- Pt4S2SeOTe4 [Cm]: HSE12 theoretical band gap 0.00 eV
- CsK4H5 (cesium potassium hydride) [C2/m], (001) biaxial strain, ε_∥ = -1.5%, ε_⊥ = 0: HSE06 theoretical band gap 3.88 eV
- BeHgS2 (beryllium mercury sulfide) [P-4m2], ε_[001] = -1.5%, uniaxial: DD-RSH-CAM theoretical band gap 2.35 eV
- InGaSn2 intermetallic [P4/mmm]: HISS theoretical band gap 0.00 eV
- LaPtSn2Si (lanthanum platinum tin silicide) [I4mm]: r2SCAN theoretical band gap 0.00 eV
- InAlS3 (indium aluminum sulfide) [Cmc21]: HSE06+D3(BJ) theoretical band gap 3.12 eV
- plattnerite (PbO2): SCAN+rVV10 theoretical band gap 0.00 eV [lab value: optical gap 1.7 eV (β)]
- Cd4SSe3 [R3m], +2% biaxial strain in the (0001) plane: PBEsol theoretical band gap 0.49 eV
- W3Fe5 intermetallic [P4/mmm]: optB88-vdW theoretical band gap 0.00 eV
- AgInSnTe3Se [P1]: M06-HF theoretical band gap 5.99 eV
- B6Sb5P [P31m]: TASK theoretical band gap 1.11 eV
- YAg2Si2 (yttrium silver silicide) [Fmmm]: LDA theoretical band gap 0.00 eV
- Be2CuGaS4 (beryllium copper gallium sulfide) [I-42m]: HSE06 theoretical band gap 3.41 eV
- Mg3Zn5O8 [P3m1]: r2SCAN+rVV10 theoretical band gap 1.79 eV
- LaLuCu2O2Se2 [P4mm], -2% equibiaxial strain in (100): HSE06 theoretical band gap 2.10 eV
- BaCu2O2 (barium copper oxide) [I41/amd], at p = 6 GPa: HSE06 theoretical band gap 2.75 eV
- K2NiF4-type Ca2SiO4 [I4/mmm], shear strain of +4.5% between the [001] and [100] directions: HSE06 theoretical band gap 6.12 eV
- La4O (lanthanum oxide) [Pm-3m], (110) biaxial strain, ε_∥ = -2.4%, ε_⊥ = 0: HSE06 theoretical band gap 0.00 eV
- In3Ga2AlAs6 (indium gallium aluminum arsenide) [Pmm2]: HSE06 theoretical band gap 0.99 eV
- AgAlSe2 (silver aluminum selenide) [P3m1]: DSH theoretical band gap 2.10 eV [lab value: AgAlSe2 (chalcopyrite, I-42d): band gap 2.55 eV]
- SrCaO2 (strontium calcium oxide) [P4/mmm], in the CaCdO2 lattice: WC theoretical band gap 2.87 eV
- monoclinic WO3 [P21/c]: r2SCAN (remark: doubtful: this method may have relaxed the cell to another structure than the given one) theoretical band gap 1.99 eV [lab value: band gap 2.8 eV (monoclinic)]
- PbGe4SeTe4 [I4/mmm]: HISS theoretical band gap 0.70 eV
- Li2ThBr2I4 [C2/m]: DD-r2SCANH+SOC theoretical band gap 5.24 eV